DFT results

r²SCAN gives a neutral oxygen vacancy (site 2 of 5) in Ba$_{4}$Zr$_{3}$SnO$_{12}$ (#123) (cell size N$_{atoms}$ = 40) (remark: doubtful) a net spin magnetisation per cell of 0.125 μ_B and a largest atomic spin magnetic moment of 0.011 μ_B.